DFT results

At the r²SCAN level, a Ga atom (bonded to 4 O at 1.79 to 1.90 Å) in non-crystalline InGaZnO4 formed by cooling at 3 kelvin per picosecond (quenched structure 3, no defects) (remark: such values missed their lab check; a learned potential made the glass) shows a ⁷¹Ga C_Q of 13.3 MHz and an asymmetry parameter of the nuclear quadrupole interaction of 0.43.